At the GGA-PBE level, a sheet of VSe2 (on the lattice of NbSe2) shows an electron work function of 5.17 eV.
At the r²SCAN level, an ultrathin sheet of WSnS<sub>4</sub> shows an electron work function of 5.65 eV.
According to LDA, a sheet of NbSnS4 has an electron work function of 5.80 eV.
At the GGA-PBE level, an ultrathin sheet of TaTe<sub>2</sub> (tantalum ditelluride) shows an electron work function of 4.42 eV.